First-principles data

HSE06 hybrid DFT predicts that MgBiO3 (space group R-3, No. 148) has an ε∞ of 5.35, a refraction index of 2.31, a birefringence Δn of 0.002, an electronic zero-frequency reflectivity R(0) of 0.157 and an αel of 9.51 Å³ per formula unit.
HSE06 with spin–orbit coupling predicts that holes in KSbB2O6 (space group Cc, No. 9) has a Seebeck coefficient (1e+18 cm⁻³ doping, 900 K) of 801 μV/K, a Seebeck coefficient (1e+19 cm⁻³ doping, 900 K) of 602 μV/K, a Seebeck coefficient (1e+20 cm⁻³ doping, 900 K) of 404 μV/K and a Seebeck coefficient (1e+21 cm⁻³ doping, 900 K) of 204 μV/K.